[r²SCAN+rVV10] clean NiSi(010) (Pnma setting, b the shortest axis), surface Ni atom (bonded to 4 Si, and to Mo of the adsorbate; 0.1 Å above the adsorbate-free surface's top heavy atom) beside reacted Mo(CO)6 (split into C5MoO5 (on Ni and Si) and CO (on Ni)), coverage 0.89 per nm² (remark: the thin slab distorts; the surface is metastable, as it has a lower form; other products may be lower): shortest bond length Ni-Si = 2.23 Å, longest bond length Ni-Si = 2.34 Å, bond length Ni-Mo (to the adsorbate) = 2.88 Å